TASK gives O on C's site with added H near the interface of SiO2 on the polar faces of 4H-SiC (4.2 Å into the 4H-SiC from interface 1, the Si face, (0001), of 4H-SiC against SiO2) (remark: one site in one model; a metastable level in HSE06; the same calculation in HSE06 missed its lab check) a thermodynamic transition level ε(+3/+2) relative to the 4H-SiC valence band maximum of 1.14 eV.